Nb₃ZnC₂ (#194) was studied in r2SCAN, where its Drude plasma frequency equals 3.11 eV, its rms electron group velocity at E_F equals 3.67 ×10⁵ m/s, its product of electrical resistivity ρ and carrier mean free path λ equals 19.4 ×10⁻¹⁶ Ω m², its ω_p,min equals 2.37 eV, its max. plasma freq. equals 3.43 eV and its resistivity scaling figure of merit ρλ for the best axis equals 16.2 ×10⁻¹⁶ Ω m².

The 121Sb Mössbauer spectrum of LiMgSbO₄ (#74) was studied in r2SCAN, where its chemical isomer shift of antimony with respect to InSb equals 7.41 mm/s, its nuclear quadrupole coupling constant of antimony equals 8.64 mm/s, its electric field gradient V_zz at Sb equals -19.7 ×10²¹ V/m² and its asymmetry parameter η of the Sb EFG tensor equals 0.51.

YCoGe₂ (#71) was studied in r2SCAN, where its intensity reflection coefficient at 450 nm equals 45 %, its intensity reflection coefficient at 550 nm equals 46 %, its intensity reflection coefficient at 633 nm equals 45 % and its intensity reflection coefficient at 650 nm equals 45 %.

Within r2SCAN, CrTeS (#216) is found to have a 3d-projected electron count per Cr site in the occupied bands of 4.9, a barycentre of the filled part of the Cr 3d band referenced to the Fermi energy of -2.26 eV, a 5s-projected electron count per Te site in the occupied bands of 1.8, a barycentre of the filled part of the Te 5s band referenced to the Fermi energy of -10.99 eV, a 5p-projected electron count per Te site in the occupied bands of 4.2 and a barycentre of the filled part of the Te 5p band referenced to the Fermi energy of -2.56 eV.

Sc₃As₂Te (#139) was studied in r2SCAN, where its 5s-projected electron count per Te site in the occupied bands equals 1.7, its barycentre of the filled part of the Te 5s band referenced to the Fermi energy equals -12.93 eV, its 5p-projected electron count per Te site in the occupied bands equals 4.6 and its barycentre of the filled part of the Te 5p band referenced to the Fermi energy equals -4.55 eV.

Within r²SCAN+U, Np₂O₂BrCl (#99) is found to have an electric field gradient V_zz at O of -0.54 ×10²¹ V/m², an asymmetry parameter η of the O EFG tensor of 0.26, an abs(C_Q) for O of 0.336 MHz, a highest ν_NQR(O) of 0.099 MHz, an electric field gradient V_zz at Br of -0.91 ×10²¹ V/m² and an asymmetry parameter η of the Br EFG tensor of 0.87.

Bi4FeAl7O18 (P2) was studied in r²SCAN+U, where its calculated V(∂E_g^dir/∂V) equals -0.31 eV, its volume scaling exponent of the magnetic moment equals 0.01 and its incompressibility K equals 116 GPa.

Within r²SCAN+rVV10, Zr2BCl2 (R-3m) is found to have an electric field gradient V_zz at Zr of 0.62 ×10²¹ V/m², an asymmetry parameter η of the Zr EFG tensor of 0.00, an abs(C_Q) for Zr of 2.63 MHz, a highest ν_NQR(Zr) of 0.788 MHz, an electric field gradient V_zz at B of 0.04 ×10²¹ V/m² and an asymmetry parameter η of the B EFG tensor of 0.00.

Within r2SCAN, SrCaCu10 (Pmmm) is found to have a worst-axis resistivity scaling figure of merit ρ_0 × λ of 15.4 ×10⁻¹⁶ Ω m².

LaCuO₃ (#57) was studied in r2SCAN, where its Cu–O nearest-neighbor distance equals 1.81 Å and its La–O nearest-neighbor distance equals 2.44 Å.

bismuth nickel oxide (#11) was studied in r²SCAN+U, where its 6s-projected electron count per Bi site in the occupied bands equals 1.5, its DOS-weighted average of E − E_VBM over occupied Bi 6s states equals -8.93 eV, its 6p-projected electron count per Bi site in the occupied bands equals 1.2, its DOS-weighted average of E − E_VBM over occupied Bi 6p states equals -4.49 eV, its 3d-projected electron count per Ni site in the occupied bands equals 8.2 and its DOS-weighted average of E − E_VBM over occupied Ni 3d states equals -2.93 eV.

Fe₇Si₄O₁₆ (#14) was studied in r²SCAN+U, where its mean atoms-in-molecules (AIM) basin volume for Fe equals 9.4 Å³, its mean atoms-in-molecules (AIM) basin volume for Si equals 2.8 Å³ and its mean atoms-in-molecules (AIM) basin volume for O equals 13.7 Å³.

ZrRhIn₅ (#123) was studied in r2SCAN, where its small-sphere absorption in water over the 400–700 nm range equals 13 μm²/μm³ and its small-sphere absorption in water over the 700–1350 nm range equals 5.7 μm²/μm³.

Within r2SCAN, La5RuAg4 (P4/mmm) is found to have an orbital-resolved DOS at E_F for La 5d (eV⁻¹ per La atom) of 1.02, an orbital-resolved DOS at E_F for La 4f (eV⁻¹ per La atom) of 0.11, an orbital-resolved DOS at E_F for Ru 4d (eV⁻¹ per Ru atom) of 0.55 and an orbital-resolved DOS at E_F for Ag 4d (eV⁻¹ per Ag atom) of 0.073.

Within r²SCAN+rVV10, Na₂SrOsCl₈ (#10) is found to have a magnitude of the spin contribution to the osmium magnetic moment in the presence of SOC of 1.09 μB.

Within r2SCAN, Pd₃AgAu₂ (#65) is found to have an unscreened Drude plasma frequency ħω_p of 6.07 eV, a lowest principal unscreened plasma frequency of 5.71 eV, a −Re(ε)/Im(ε) at a wavelength of 633 nm of 0.44, a total solar absorptance of an opaque surface of 35 %, a light transmittance τ_v of a 10 nm layer of 30 % and a width of the hyperbolic frequency range of 0.00 eV.